DFT results

DD-r2SCAN predicts that Cd on Zr's site in monoclinic ZrO2 (P21/c) (net spin 2 μB at charge +2 and 1 μB at charge +1) (remark: the same atoms are lower as another defect; the host also self-traps holes; from an extrapolated curve; such barriers missed their lab check, and real ones can be far lower) has a classical barrier for hole capture at charge state +1 (configuration-coordinate diagram) of 0.03 eV and a hole capture barrier from Marcus theory (initial charge state +1) of 0.04 eV.
hybrid DFT (HSE06) predicts that the point defect Tc_In in bixbyite In2O3 (on the In site with 6 O neighbours at a mean 2.19 Å, net spin 2 μB at charge +2 and 3 μB at charge +1, in a metastable form at charge +1) (remark: the host also self-traps holes; such barriers missed their lab check, and real ones can be far lower) has a classical barrier for hole capture at charge state +1 (configuration-coordinate diagram) of 0.09 eV and a hole capture barrier from Marcus theory (initial charge state +1) of 0.05 eV.
HISS predicts that the point defect Pb_Ga in β-Ga2O3 (on the Ga site with 6 O neighbours at a mean 2.00 Å, net spin 0 μB at charge +1 and 1 μB at charge 0) (remark: one charge is never the lowest (negative U); from an extrapolated curve; such barriers missed their lab check, and real ones can be far lower) has a classical e⁻ capture barrier (CCD curve crossing, q_initial = +1) of 0.00 eV and a ΔE_b for e⁻ capture (Marcus), initial charge state +1 of 0.01 eV.
hybrid DFT (HSE06) gives the Al_Si–O_i pair in diamond cubic Si (Fd-3m, cubic) (net spin 0 μB at charge +1 and 1 μB at charge 0) (remark: one charge is never the lowest (negative U); one vibration describes it poorly; from an extrapolated curve; such barriers missed their lab check, and real ones can be far lower) a classical e⁻ capture barrier (CCD curve crossing, q_initial = +1) of 0.01 eV, a ΔE_b for e⁻ capture (Marcus), initial charge state +1 of 0.00 eV and a hole capture barrier from Marcus theory (initial charge state 0) of 0.07 eV.
HISS gives the Mg_Hf–V_O pair in baddeleyite-type HfO2 (on the O site with 3 Hf neighbours at a mean 2.08 Å, net spin 0 μB at charge +2 and 1 μB at charge +1) (remark: one charge is never the lowest (negative U); the carrier changes its orbital on the way; one vibration describes it poorly; from an extrapolated curve; such barriers missed their lab check, and real ones can be far lower) a classical e⁻ capture barrier (CCD curve crossing, q_initial = +2) of 0.00 eV and a ΔE_b for e⁻ capture (Marcus), initial charge state +2 of 0.05 eV.
DD-r2SCAN predicts that Si on C's site next to interstitial F in 4H-SiC (P63mc) (on the hexagonal site of C, net spin 0 μB at charge +1 and 1 μB at charge 0, in a metastable form at charge +1) (remark: one charge is never the lowest (negative U); the carrier changes its orbital on the way; one vibration describes it poorly; from an extrapolated curve; such barriers missed their lab check, and real ones can be far lower) has a classical e⁻ capture barrier (CCD curve crossing, q_initial = +1) of 0.09 eV, a ΔE_b for e⁻ capture (Marcus), initial charge state +1 of 0.02 eV and a hole capture barrier from Marcus theory (initial charge state 0) of 0.00 eV.
HISS predicts that the point defect Cd_Mg in rock-salt MgO (net spin 1 μB at charge +1 and 0 μB at charge 0) (remark: such barriers missed their lab check, and real ones can be far lower) has a classical barrier for hole capture at charge state 0 (configuration-coordinate diagram) of 0.04 eV and a hole capture barrier from Marcus theory (initial charge state 0) of 0.04 eV.
HISS gives the point defect Cl_N in 2H-AlN (net spin 1 μB at charge +1 and 0 μB at charge 0, in a metastable form at charge 0) (remark: such barriers missed their lab check, and real ones can be far lower) a classical e⁻ capture barrier (CCD curve crossing, q_initial = +1) of 0.03 eV and a ΔE_b for e⁻ capture (Marcus), initial charge state +1 of 0.03 eV.
DD-r2SCAN predicts that the point defect Y_Ca in calcium fluoride (CaF2) (Fm-3m, cubic) (net spin 1 μB at charge 0 and 0 μB at charge -1, in a metastable form at charge 0) (remark: one charge is never the lowest (negative U); a lower electronic state was found; such barriers missed their lab check, and real ones can be far lower) has a classical e⁻ capture barrier (CCD curve crossing, q_initial = 0) of 0.03 eV and a ΔE_b for e⁻ capture (Marcus), initial charge state 0 of 0.02 eV.
DD-r2SCAN gives the point defect Bi_Y in cubic Y2O3 (on the Y site with 6 O neighbours at a mean 2.28 Å, net spin 1 μB at charge -1 and 0 μB at charge -2, in a metastable form at charge -1) (remark: one charge is never the lowest (negative U); such barriers missed their lab check, and real ones can be far lower) a classical e⁻ capture barrier (CCD curve crossing, q_initial = -1) of 0.04 eV and a ΔE_b for e⁻ capture (Marcus), initial charge state -1 of 0.05 eV.
hybrid DFT (HSE06) gives the point defect Sb_Si in sinoite (Si2N2O) (net spin 1 μB at charge 0 and 0 μB at charge -1) (remark: from an extrapolated curve; such barriers missed their lab check, and real ones can be far lower) a classical barrier for hole capture at charge state -1 (configuration-coordinate diagram) of 1.24 eV.
hybrid DFT (HSE06) predicts that the point defect Tc_Si in α-quartz SiO2 (P3221, trigonal) (net spin 1 μB at charge +2 and 2 μB at charge +1) (remark: such barriers missed their lab check, and real ones can be far lower) has a classical barrier for hole capture at charge state +1 (configuration-coordinate diagram) of 0.05 eV and a hole capture barrier from Marcus theory (initial charge state +1) of 0.05 eV.
DD-r2SCAN predicts that the Sn_In–Zn_Ga pair in indium gallium zinc oxide (InGaZnO4) (P2/m, monoclinic) (with its cations ordered, on the In site with 6 O neighbours at a mean 2.19 Å, net spin 1 μB at charge +1 and 0 μB at charge 0) (remark: the carrier changes its orbital on the way; from an extrapolated curve; such barriers missed their lab check, and real ones can be far lower) has a classical barrier for hole capture at charge state 0 (configuration-coordinate diagram) of 0.00 eV.
DFT (r2SCAN) predicts that the point defect Sn_Hf in zircon-type HfSiO4 (net spin 0 μB at charge 0 and 1 μB at charge -1) (remark: one charge is never the lowest (negative U); from an extrapolated curve; such barriers missed their lab check, and real ones can be far lower) has a classical e⁻ capture barrier (CCD curve crossing, q_initial = 0) of 0.01 eV.
HISS predicts that the point defect V_Zr in zircon-type ZrSiO4 (net spin 1 μB at charge +1 and 0 μB at charge 0) (remark: from an extrapolated curve; such barriers missed their lab check, and real ones can be far lower) has a classical barrier for hole capture at charge state 0 (configuration-coordinate diagram) of 0.00 eV.
hybrid DFT (HSE06) predicts that Re on Sn's site in rutile SnO2 (P42/mnm) (net spin 2 μB at charge +1 and 3 μB at charge 0) (remark: from an extrapolated curve; such barriers missed their lab check, and real ones can be far lower) has a classical barrier for hole capture at charge state 0 (configuration-coordinate diagram) of 0.81 eV.
DFT (r2SCAN) gives the Mg_Si–Si_N pair in beta-Si3N4 (on the N site with 3 Si neighbours at a mean 1.73 Å, net spin 1 μB at charge 0 and 0 μB at charge -1, in a metastable form at charge -1) (remark: from an extrapolated curve; such barriers missed their lab check, and real ones can be far lower) a classical barrier for hole capture at charge state -1 (configuration-coordinate diagram) of 2.28 eV.
hybrid DFT (HSE06) predicts that the point defect Zn_Ti in anatase TiO2 (net spin 1 μB at charge -1 and 0 μB at charge -2) (remark: one charge is never the lowest (negative U); such barriers missed their lab check, and real ones can be far lower) has a classical e⁻ capture barrier (CCD curve crossing, q_initial = -1) of 0.22 eV.
DFT (r2SCAN) predicts that interstitial Fe in α-Al2O3 (R-3c) (net spin 0 μB at charge +2 and 1 μB at charge +1, in a metastable form at charge +1) (remark: the spin is unsure; a lower electronic state was found; a real capture probably passes through an excited state; from an extrapolated curve; such barriers missed their lab check, and real ones can be far lower) has a classical e⁻ capture barrier (CCD curve crossing, q_initial = +2) of 0.30 eV.
hybrid DFT (HSE06) gives the point defect Re_Zn in wurtzite ZnO (P63mc, hexagonal) (net spin 1 μB at charge +4 and 2 μB at charge +3) (remark: an unsure charge correction; the carrier changes its orbital on the way; from an extrapolated curve; such barriers missed their lab check, and real ones can be far lower) a classical e⁻ capture barrier (CCD curve crossing, q_initial = +4) of 0.48 eV.
HISS gives the point defect Mn_Ga in zinc-blende GaP (net spin 4 μB at charge 0 and 5 μB at charge -1) (remark: from an extrapolated curve; such barriers missed their lab check, and real ones can be far lower) a classical barrier for hole capture at charge state -1 (configuration-coordinate diagram) of 0.08 eV and a hole capture barrier from Marcus theory (initial charge state -1) of 0.06 eV.
hybrid DFT (HSE06) gives Mg on Hf's site next to a vacancy of O in HfZrO4 (Pc) (on the O site with 2 Hf + 1 Zr neighbours at a mean 2.11 Å, net spin 1 μB at charge -1 and 0 μB at charge -2, in a metastable form at charge -2) (remark: such barriers missed their lab check, and real ones can be far lower) a classical e⁻ capture barrier (CCD curve crossing, q_initial = -1) of 0.00 eV and a ΔE_b for e⁻ capture (Marcus), initial charge state -1 of 0.00 eV.
hybrid DFT (HSE06) gives Li on Ga's site next to Mg on Ga's site in wurtzite GaN (P63mc) (net spin 1 μB at charge -2 and 0 μB at charge -3) (remark: the pair isn't bound at some charges; from an extrapolated curve; such barriers missed their lab check, and real ones can be far lower) a classical barrier for hole capture at charge state -3 (configuration-coordinate diagram) of 0.97 eV.
DD-r2SCAN predicts that a vacancy of Zn in zinc-blende ZnS (F-43m) (net spin 0 μB at charge 0 and 1 μB at charge -1) (remark: one charge is never the lowest (negative U); one vibration describes it poorly; from an extrapolated curve; such barriers missed their lab check, and real ones can be far lower) has a classical e⁻ capture barrier (CCD curve crossing, q_initial = 0) of 0.03 eV.
DD-r2SCAN gives the B_C–H_i pair in diamond (C) (net spin 0 μB at charge 0 and 1 μB at charge -1) (remark: the pair isn't bound at some charges; one vibration describes it poorly; such barriers missed their lab check, and real ones can be far lower) a classical e⁻ capture barrier (CCD curve crossing, q_initial = 0) of 1.70 eV.
DD-r2SCAN predicts that Sb on Si's site next to a vacancy of Si in zinc-blende SiGe (F-43m) (an ordered alloy, net spin 0 μB at charge +1 and 1 μB at charge 0) (remark: the same atoms are lower as another defect; the spin is unsure; from an extrapolated curve; such barriers missed their lab check, and real ones can be far lower) has a classical e⁻ capture barrier (CCD curve crossing, q_initial = +1) of 1.40 eV.
DD-r2SCAN gives Ta on Ge's site in rutile GeO2 (P42/mnm) (net spin 0 μB at charge +1 and 1 μB at charge 0) (remark: such barriers missed their lab check, and real ones can be far lower) a classical e⁻ capture barrier (CCD curve crossing, q_initial = +1) of 0.00 eV and a ΔE_b for e⁻ capture (Marcus), initial charge state +1 of 0.00 eV.